Crystal  Space group  System  Functional  Remark  Result
ordered CsBr2.25Cl0.75  Pmn21  -  HSE06  -  theoretical least direct gap 3.47 eV
Sc2MgRe  Fm-3m  -  r2SCAN  -  formation energy -0.01 eV/atom
Sr2ScSbO6  Fm-3m  -  r²SCAN+rVV10  without LO-TO splitting  highest zone-center phonon 834 cm-1
BaRuBH  P4/nmm  -  r2SCAN  -  theoretical band gap 0.00 eV
Tl4V2O7  P-3m1  -  an optimally tuned hybrid (PBE-based, with a spin-orbit correction)  -  theoretical excess of the least direct gap over the band gap, by the optimally tuned hybrid 0.02 eV
V2B3  Cmcm  compare: mixture  PBE against the same mixture  -  energy in PBE above the mixture of its competing phases -3 meV per atom
ordered K0.5Na0.5H  R-3m  -  the Wannier-Mott model (on r²SCAN's masses and permittivity)  -  binding energy of the exciton by the Wannier-Mott model 0.754 eV; radius of the exciton by the Wannier-Mott model 3.5 Å
DyIr3B2  P6/mmm  -  linear response in PBEsol  -  electron-phonon coupling λ 0.87
BaTiB2O6  Cm  -  r2SCAN  -  formation energy -2.98 eV/atom
Sr(SCN)2  C2/c  -  r2SCAN  -  density 2.52 g/cm³; energy above competing phases 144 meV/atom; cohesive energy 5.21 eV/atom
B1 LaBi  -  -  phonons alone in PBEsol, at 300 K  -  mean free path of electrons at 300 K 27.0 nm
Cs3LiAg2Te3  Amm2  -  r2SCAN  -  electronic permittivity 5.19
AgAuBr2  Pccm  -  vdW-DF-cx  -  formation energy -0.17 eV/atom
RbKGe2I6  R3  -  r2SCAN  -  magnetic moment 0.00 μB/atom
MgCdSi2As4  Pc  -  HSE06 with spin-orbit coupling  -  theoretical band gap 1.89 eV
Cd2As3I  C2/c  -  r²SCAN+rVV10  -  static dielectric constant 17.2
Cs4Ti4Ge3O16  R3m  -  r²SCAN+rVV10  -  magnetic moment 0.00 μB/atom
Ga2SiAsSe2  P3m1  -  G0W0 with spin-orbit coupling  -  theoretical band gap 1.58 eV
CaAlSi3  P3m1  -  r²SCAN, for the best-conducting or the mean polarisation  above a zero of ε1 at 1.44 eV that is too damped to count  energy of the lowest plasmon for the best-conducting or the mean polarisation 15.07 eV
TlBaBr3  R-3  -  the Bethe-Salpeter equation (on r²SCAN's bands)  -  total oscillator strength of the first bright exciton 0.73 per nm³; height of the lowest singlet exciton above the lowest triplet 386.9 meV; best-polarised oscillator strength of the first bright exciton 2.2 per nm³; binding energy of the lowest singlet exciton by the Bethe-Salpeter equation 0.806 eV; height of the first bright exciton above the lowest singlet 239 meV
Cr2Se2BrCl  Pmm2  -  r²SCAN+rVV10  the magnetic order is undecided  largest atomic moment 2.89 μB; magnetisation 0.52 T; lead of parallel spins over the best other order 0.0 meV per magnetic atom
ScZr  P4/mmm  -  r2SCAN  -  logarithmic mean energy of the phonons that couple in r2SCAN 12.9 meV; London penetration depth without defects in r2SCAN 72 nm; coherence length without defects in r2SCAN 46 nm; spread of the superconducting gap over the Fermi surface in r2SCAN 44 %; product of λ and the phonons' mean square energy in r2SCAN 170 meV²; thermodynamic critical field at 0 K 79 mT
NaSrTl2  Fm-3m  -  PBEsol  -  magnetic moment 0.00 μB/atom
monoclinic ZnWO4  -  -  r²SCAN+rVV10  -  theoretical band gap 3.27 eV
Ra2ZnSi  P63/mmc  -  PBEsol  -  logarithmic mean energy of the phonons that couple 8.5 meV; product of λ and the phonons' mean square energy 62 meV²
Na4BaO3  R-3m  -  HSE06  -  theoretical band gap 3.94 eV
CaSc3Zn8  Pmmm  -  r²SCAN+rVV10  -  spin polarisation of the current, negative for the minority spin 0.0 %; root-mean-square Fermi velocity 5.19 10⁵ m/s; lowest plasma frequency of any direction 2.86 eV; resistivity times mean free path 13.6 10⁻¹⁶ Ω m²; resistivity times mean free path, along the best axis 8.7 10⁻¹⁶ Ω m²; resistivity times mean free path, along the worst axis 29.1 10⁻¹⁶ Ω m²
Ba4Cd2SbAs3  Cm  -  r²SCAN+rVV10  -  density 5.55 g/cm³; energy above competing phases 12 meV/atom; cohesive energy 3.48 eV/atom
NaGa2Al2  I4/mmm  -  phonons alone in PBEsol, at 300 K  -  mean free path of electrons at 300 K 19.9 nm
Sc(SO4)Cl  P4/nmm  -  r²SCAN+rVV10  -  formation energy -2.32 eV/atom
InTa2S4  Imm2  temperature: 1200  PET-MAD, by heating in classical dynamics  -  temperature of its mean structure's first change of symmetry in dynamics under a universal potential 488 K
CsBF4  P4/n  -  r2SCAN  -  static dielectric constant 5.0